DFT results

Ba2SnTiO6 in P4mm; DFT-r2SCAN; unit cell dimension a: 5.731 Å; c: 4.136 Å; mass per unit volume: 6.567 g cm⁻³; average distance from each atom to its closest neighbor: 2.142 Å; minimum first-shell distance around Ti: 1.827 Å; maximum first-shell bond length around titanium: 1.982 Å